orthorhombic K₂NaMnO₄ (Fddd, orthorhombic), (111) slab, terminated by O over K and MnO, from the bulk band edges | r2SCAN+U | electron affinity (EA): 2.4 eV
Y2CuO4 (Cmce), (111) surface, ending in half a plane of O over 2 Y, from the bulk band edges | r2SCAN | electron affinity (EA): 4.1 eV
cubic Sr₂OsH₆ (Fm-3m, cubic), (111) slab, terminated by Sr over 3 H, from the bulk band edges | r2SCAN | electron affinity (EA): 0.6 eV
orthorhombic rubidium ruthenate (Rb₂RuO₄) (Pnma, orthorhombic), (101) slab, terminated by a half layer of O over a half layer of O and RuO₂, from the bulk band edges | HSE06 | electron affinity (EA): 3.1 eV
orthorhombic SrV₃O₉ (C222₁, orthorhombic), (010) slab, terminated by 2 O over 2 V, from the bulk band edges | HSE06 | electron affinity (EA): 7.3 eV
lacunar spinel AlMo₄S₈ (F-43m, cubic), (111) slab, terminated by Mo over 3 S, from the bulk band edges | r2SCAN | electron affinity (EA): 3.3 eV
UO2(IO3)2 (P21/c), (011) surface, ending in I over O, from the bulk band edges | r2SCAN | electron affinity (EA): 4.6 eV
orthorhombic germanium difluoride (GeF₂) (P2₁2₁2₁, orthorhombic), (001) slab, terminated by F over Ge, from the bulk band edges | r2SCAN+rVV10 | electron affinity (EA): 2.8 eV
Sr9Sn3O2 (P-3m1), (10-10) surface, ending in half a plane of Sr over SrSnO, 2 Sr and SrSn, from the bulk band edges | HSE06 | electron affinity (EA): 2.0 eV
triclinic C₄H₈Li₂O₈ (P-1, triclinic), (010) slab, terminated by a half layer of H over a half layer of Li, O, a half layer of H and O, from the bulk band edges | HSE06 | electron affinity (EA): 0.1 eV
Ca2B2O5 (P212121), (001) surface, ending in O over Ca, from the bulk band edges | r2SCAN | electron affinity (EA): 0.9 eV
monoclinic Na₂Mn(SO₄)₂ (C2/c, monoclinic), (111) slab, terminated by Na over O, from the bulk band edges | HSE06 | electron affinity (EA): 0.1 eV
rhombohedral chromium(III) fluoride (CrF₃) (R-3c, rhombohedral), (10-14) slab, terminated by a half layer of CrF over F, from the bulk band edges | HSE06 | electron affinity (EA): 6.2 eV
rhombohedral PbSb₂Te₄ (R-3m, rhombohedral), (10-14) slab, terminated by a half layer of Pb over Te, from the bulk band edges | r2SCAN+rVV10 | electron affinity (EA): 4.0 eV
AgCuIn2Te4 (I-4), (101) surface, ending in Te over In, Te and In, from the bulk band edges | HSE06 | electron affinity (EA): 4.4 eV
orthorhombic CaFeGaO₄ (Cmcm, orthorhombic), (001) slab, terminated by a half layer of CaO₂ over FeGaO₂, CaO₂, FeGaO₂, CaO₂, FeGaO₂, CaO₂ and FeGaO₂, from the bulk band edges | r2SCAN+U | electron affinity (EA): 1.6 eV
monoclinic InTa₃O₉ (P2₁/m, monoclinic), (102) slab, terminated by 2 O over O, from the bulk band edges | r2SCAN | electron affinity (EA): 4.0 eV
cubic ordered Mg₀.₇₅Cd₀.₂₅Se (P-43m, cubic), (110) slab, terminated by Mg₂Se₂ over MgCdSe₂, from the bulk band edges | r2SCAN+rVV10 | electron affinity (EA): 3.8 eV
orthorhombic Nb₂PS₁₀ (P2₁2₁2, orthorhombic), (010) slab, terminated by S over 4 S, from the bulk band edges | r2SCAN+rVV10 | electron affinity (EA): 4.4 eV
triclinic C₂₂H₂₀CuN₄O₆ (P-1, triclinic), (110) slab, terminated by H (out of C₂H) over 2 H (out of C₂H₃), C (out of CH₂), H (out of OH₂), OH (out of OH₂), C, C, H, O, 2 H (out of CH₂), C₂H (out of C₂H₃), C₂H, 2 C (out of C₂H) and CN, from the bulk band edges | HSE06 | electron affinity (EA): 3.1 eV
C8H10BaN2O7 (C2/c), (111) surface, ending in 2 H (out of CH4O2) over O, half a plane of H, CH2O2 (out of CH4O2) and H, from the bulk band edges | HSE06 | electron affinity (EA): 1.8 eV
hexagonal InGaO3 (P63/mmc), (0001) surface, ending in half a plane of GaO over O, from the bulk band edges | HSE06 | electron affinity (EA): 4.7 eV
monoclinic calcium gluconate (C₁₂H₂₂CaO₁₄) (C2, monoclinic), (101) slab, terminated by H (out of HO₂) over O, H, 2 H, 2 O (out of HO₂) and H, from the bulk band edges | r2SCAN+rVV10 | electron affinity (EA): 1.6 eV
orthorhombic La₄As₂O₃S₆ (Iba2, orthorhombic), (100) slab, terminated by As (out of AsS) over S, S, S (out of AsS) and La, from the bulk band edges | r2SCAN | electron affinity (EA): 3.0 eV